First-principles data

compound  system  theory  remark  result
amorphous HfO2 with 6.7 OH per nm²  reaction O-H* + HfCp(NMe2)3 → O-Hf(C5H5)(NMe2)2* + HNMe2 (HfCp(NMe2)3 = (cyclopentadienyl)tris(dimethylamido)hafnium) at a full inhibitor layer of trimethoxy(phenyl)silane (bound by SiPh(OMe)3 + H* → SiC8H11O2* + CH4O; 2.5 per nm²), less one molecule per cell,, 1.19 nm² cell, gas at 10 Pa  transition-state theory on HSE06-D3(BJ)//r²SCAN+rVV10  not checked against measurements; a surface atom is drawn up, over an unknown barrier; an unconfirmed saddle; one patch of a glass that a learned potential made; the reference layer relaxed to a lower form; the top may be a constrained point on the way into the layer; with estimated vibrations  log₁₀ of the net reaction rate per surface site (s⁻¹) at 150 °C, side reactions ignored -9.3; log₁₀ of the net reaction rate per surface site (s⁻¹) at 250 °C, side reactions ignored -8.4; log₁₀ of the net reaction rate per surface site (s⁻¹) at 350 °C, side reactions ignored -7.8
TiN(111), with a full layer of O in the places of the next N, and H on one O in three  reaction O-H* + HfCl4 → O-HfCl3* + HCl at a full inhibitor layer of 3-hexyne (bound by hexyne + H* → C6H11*; 3.1 per nm²), less one molecule per cell,, 1.62 nm² cell, gas at 10 Pa  transition-state theory on r²SCAN+rVV10  not checked against measurements; the top may be a constrained point on the way into the layer; with estimated vibrations  log₁₀ of the net reaction rate per surface site (s⁻¹) at 150 °C, side reactions ignored 0.3; log₁₀ of the net reaction rate per surface site (s⁻¹) at 250 °C, side reactions ignored -0.1; log₁₀ of the net reaction rate per surface site (s⁻¹) at 350 °C, side reactions ignored -0.3
bare Cu(111)  reaction [C5H4N]* + Ru(chd)(CO)3 → [C5H4N]Ru(chd)(CO)2* + CO (Ru(chd)(CO)3 = tricarbonyl(1,3-cyclohexadiene)ruthenium) at a full inhibitor layer of pyridine (bound by pyridine → C5H4N* + ½ H2; 4.7 per nm²), 1.48 nm² cell, gas at 10 Pa  transition-state theory on optB88-vdW//r²SCAN+rVV10  not checked against measurements; a surface atom is drawn up, over an unknown barrier; from a constrained structure, not a true saddle; the final products' energy is unknown; with estimated vibrations  log₁₀ of the net reaction rate per surface site (s⁻¹) at 150 °C, side reactions ignored -29.9; log₁₀ of the net reaction rate per surface site (s⁻¹) at 250 °C, side reactions ignored -24.2; log₁₀ of the net reaction rate per surface site (s⁻¹) at 350 °C, side reactions ignored -20.3
bare ruthenium(0001)  reaction Ru(tmm)(CO)3 → Ru(tmm)(CO)2* + CO* (Ru(tmm)(CO)3 = tricarbonyl(trimethylenemethane)ruthenium) at a full inhibitor layer of butyl(dimethylamino)dimethylsilane (bound by SiMe2(nBu)(NMe2) → SiC8H20N* + ½ H2; 1.9 per nm²), less one molecule per cell,, 1.57 nm² supercell, gas pressure 10 Pa  transition-state theory on optB88-vdW//r²SCAN+rVV10  not checked against measurements; the product can fall back, so it assumes a further step that takes 1 s; with estimated vibrations  log₁₀ of the net reaction rate per surface site (s⁻¹) at 150 °C, side reactions ignored -1.5; log₁₀ of the net reaction rate per surface site (s⁻¹) at 250 °C, side reactions ignored -1.2; log₁₀ of the net reaction rate per surface site (s⁻¹) at 350 °C, side reactions ignored -1.0
bare tungsten(110)  reaction [C6H5O3P]H* + MoCl5 → [C6H5O3P]MoCl4* + HCl at a full inhibitor layer of phenylphosphonic acid (bound by PhPO3H2 → PC6H6O3* + ½ H2; 2.0 per nm²), 1.48 nm² supercell, gas pressure 10 Pa  transition-state theory on r²SCAN+rVV10  not checked against measurements; the adsorbed precursor is ionized, so this holds only at about one per cell; with estimated vibrations  log₁₀ of the net reaction rate per surface site (s⁻¹) at 250 °C, side reactions ignored 4.1; log₁₀ of the net reaction rate per surface site (s⁻¹) at 400 °C, side reactions ignored 4.1; log₁₀ of the net reaction rate per surface site (s⁻¹) at 550 °C, side reactions ignored 4.0
methylated a-SiO₂ representing SiOCH, with surface densities of 2.8 nm⁻² for Si-CH₃ and 1.4 nm⁻² for OH  reaction [C2H3O2]* + Ru(acac)2(CO)2 → [C2H3O2]Ru(acac)2(CO)* + CO (Ru(acac)2(CO)2 = bis(acetylacetonato)dicarbonylruthenium) at a full inhibitor layer of acetic acid (bound by AcOH + OH* → C2H3O2* + H2O; 0.7 per nm²), 1.45 nm² supercell, gas pressure 10 Pa  transition-state theory on optB88-vdW//r²SCAN+rVV10  not checked against measurements; crowded by its periodic images; one patch of a glass that a learned potential made; the slab may have a lower form; with estimated vibrations  log₁₀ of the net reaction rate per surface site (s⁻¹) at 150 °C, side reactions ignored -22.6; log₁₀ of the net reaction rate per surface site (s⁻¹) at 250 °C, side reactions ignored -18.8; log₁₀ of the net reaction rate per surface site (s⁻¹) at 350 °C, side reactions ignored -16.3